Simulation summary

## interstitial H near the interface of HfO2/SiO2 on Si(110), 0.6 Å into the Si from interface 1, the upper (110) face of Si against SiO2, bonded to 1 Si at charge +1, bonded to 1 Si at charge -1, Fermi level at the VBM of Si, against H2 molecules
r2SCAN results
remark: one site in one model; not checked against measurements
defect formation energy in charge state +1: 0.48 eV
defect formation energy in charge state 0: 1.43 eV

## an N dangling bond (backed by three Ga) with added H near the interface of Si3N4 on the polar faces of GaN, 1.0 Å into the GaN from interface 2, the N face, (000-1), of GaN against Si3N4
HSE06 results
remark: one site in one model; a lower structure may be missing; not checked against measurements
energy change upon passivation, with atoms supplied by or released as H2 molecules and the Fermi energy at the center of the GaN bandgap (negative when exothermic): -2.25 eV

## amorphous oxide with a metal composition of In:Ga:Zn = 1:2:1, O atom (bonded to 2 In, 1 Ga and 1 Zn; 3.15 Å from the defect) at interstitial H (charge +1; as a hydroxyl; nearest metals Ga at 2.4 Å, Ga at 2.8 Å, Ga at 2.8 Å, Zn at 2.8 Å and Ga at 2.9 Å)
r2SCAN results
remark: such values missed their lab check; a learned potential made the glass; includes a lasting rearrangement of the glass
¹⁷O quadrupole coupling C_Q (eQV_zz/h): -1.54 MHz
quadrupolar asymmetry: 0.39

## O_i near the m-HfO2(001)/a-SiO2 interface, 0.3 Å into the monoclinic HfO2 from interface 2, bonded to 2 O at charge +2, bonded to 2 Hf + 1 Si at charge -2
HISS results
remark: one site in one model; a metastable level in HSE06; the same calculation in HSE06 missed its lab check
0/-1 transition energy with respect to the valence-band top of monoclinic HfO2: 3.34 eV
-1/-2 transition energy with respect to the valence-band top of monoclinic HfO2: 2.87 eV

## TiSi2 (space group Cmcm, No. 63), bound Br–vacancy pair, with the vacancy on the Si site,, lowest-energy Si site, Br coordinated by 4 Ti and 8 Si
r2SCAN results
remark: not checked against measurements; the lowest interstitial has a host atom off its site, which may take a high barrier to reach; includes the vacancy's move to another kind of site
vacancy trapping energy of interstitial bromine neglecting zero-point energy (positive when trapping is favorable): 4.96 eV
interstitial Br–vacancy binding energy including zero-point energy (positive = attractive): 4.96 eV

## interstitial H in amorphous In-Y oxide (In:Y = 5:1), charge +1, as a hydroxyl whose O is bonded to In at 2.20 Å, In at 2.25 Å, Y at 2.38 Å, Y at 2.92 Å, with the next O 1.78 Å from H
r2SCAN results
remark: a learned potential made the glass; this method's wavenumbers just missed their lab check
bond length d(O-H): 0.994 Å

## transition state in the aqueous cleavage of the Hf-N bond of Hf(NH2)3-NHHf(NH2)3 (a cluster model of a nitrogen-rich nitride of Hf) by OH⁻, 3 further explicit waters, etchant at 1 mol/L, hydrolysis; at this point: Hf-N breaks
ωB97M-V/SMD//B3LYP-D4 results
Hf-N WBO (bond to leaving group): 0.06

## amorphous oxide of Ga and Zn in the atomic ratio 1:1, H atom (neighbours Ga at 1.55 Å (which has 3 O); nearest O at 2.71 and 2.83 Å) at an O vacancy holding one H (charge +1; as H on metal; the missing O was bonded to 3 Ga; nearest metals Ga at 1.9 Å, Ga at 2.4 Å, Ga at 2.8 Å, Zn at 2.9 Å and Zn at 3.4 Å)
LAK on r2SCAN geometries results
remark: such values missed their lab check, which had only other elements; a learned potential made the glass
²H quadrupolar coupling constant (C_Q): 0.081 MHz
quadrupolar asymmetry: 0.02

## one Cl atom replacing one O atom in amorphous In-Ga-Zn oxide (In:Ga:Zn atomic ratio 1:3:6), site-averaged value
DD-PBE0 results
remark: a learned potential made the glass; not checked against measurements; some of the neutral vacancies are shallow in r2SCAN, and may ionise in a larger cell
Fermi level, counted upwards from the conduction band minimum, at which the ion takes two electrons and parts into a neutral O vacancy and a distant ion (charge +1): -0.14 eV

## alpha-cristobalite SiO2 (101) surface carrying 4.9 × 10¹⁴ single silanols/cm², band of the Si-O stretch of OH bonded to Hf and Si (one mode per cell) at the reacting site after the step O-HfCl3* + H2S → O-HfCl2(SH)* + HCl (earlier: HfCl4 binds at O-H and loses Cl as HCl), cell area 1.6 nm²
rev-vdW-DF2 results
remark: such values missed their lab check in r2SCAN+rVV10; the product may have lower forms
harmonic frequency ω: 795 1/cm

## bilayer of GaSe-type Ga2SSe (S-Ga-Ga-Se from the bottom) in AbbA AbbA stacking, sites labeled bottom to top, uppercase for anions and lowercase for cations
HSE06-D3(BJ) on r2SCAN+rVV10 geometries results
remark: not checked against measurements
electrostatic potential jump from the vacuum below to the vacuum above: 446.8 mV

## thermal atomic layer deposition of nickel on Ni(111) from bis(ethylcyclopentadienyl)nickel and then (CH3)3CNH2, doses: 10 Pa for 2 s then 100 Pa for 10 s, with 5 s purges
a mean-field microkinetic model on optB88-vdW//rev-vdW-DF2 (worse than guessing on published processes) results
remark: this model missed its lab check; the model has no sink for the precursor's carbon, so any that stays limits growth; no growth of Ni, with solid C favoured; that may be false, as this functional puts deposition too far uphill
net Ni gain per ALD cycle at a substrate temperature of 100 °C: 0.00 atoms/nm²
net Ni gain per ALD cycle at a substrate temperature of 200 °C: 0.00 atoms/nm²
net Ni gain per ALD cycle at a substrate temperature of 300 °C: 0.00 atoms/nm²
net Ni gain per ALD cycle at a substrate temperature of 400 °C: 0.00 atoms/nm²

## bare In0.5Ga0.5As(110) surface, surface In atom (bonded to 3 As, and to Cl of the adsorbate; 0.5 Å below the adsorbate-free surface's top heavy atom) beside intact adsorbed MoO2Cl2, at a coverage of 0.69/nm²
r2SCAN ΔSCF on r2SCAN+rVV10 geometries results
remark: its lab check passed, but had no case like this; the alloy is an ordered stand-in; its calibration, in a metal, may not carry over
BE(In 3d5/2) relative to E_vac of the surface prior to adsorption (single-line experimental calibration): 449.21 eV

## step Ir(1,3-CHD)* ⟶ Ir* + 1,3-CHD* on the (100) surface of Ir, chd: 1,3-cyclohexadiene
rev-vdW-DF2 results
remark: this method missed its lab check; the barrier may be too low, as DFT didn't follow the whole path; the saddle is mainly another motion than the bond's breaking
reaction barrier measured from the adsorbed reactant: 1.16 eV

## amorphous oxide with a metal composition of In:Ga:Zn = 3:2:1, O atom (bonded to 3 In and 1 Ga; 2.76 Å from the defect) at interstitial H (charge -1; as a hydroxyl; nearest metals Zn at 2.4 Å, Ga at 2.4 Å, Ga at 2.5 Å, Ga at 2.7 Å and In at 2.9 Å)
HSE06 on r2SCAN geometries results
remark: such values missed their lab check; a learned potential made the glass; metals trap two of the electrons, and in HSE06 such forms are almost never as stable as charge +1; includes a lasting rearrangement of the glass
¹⁷O quadrupole coupling C_Q (eQV_zz/h): 2.40 MHz

## CoSi2 (space group Fm-3m, No. 225), H interstitial migration, tunneling neglected, 1 bar H2, assuming a dilute solution and no compound formation
PBEsol + harmonic transition-state theory on rescaled r2SCAN geometries and vibrations results
remark: not checked against measurements
common logarithm of the permeability coefficient in atoms per metre per second at 100 °C: 6.0
common logarithm of the permeability coefficient in atoms per metre per second at 400 °C: 11.8
common logarithm of the permeability coefficient in atoms per metre per second at 800 °C: 14.5